First-principles data

| formula | space group | case | functional | result |
|---|---|---|---|---|
| La3BiSe2 | P-3m1 | I substituting for Se, 1 in 8 | HSE03 | density of states within about 0.4 eV of the Fermi level 0.417 states/eV per atom |
| monoclinic In₃NPAs | Cm | - | HSE06 | theoretical widest gap near the Fermi level 0.249 eV; theoretical gap between filled and empty levels 0.249 eV |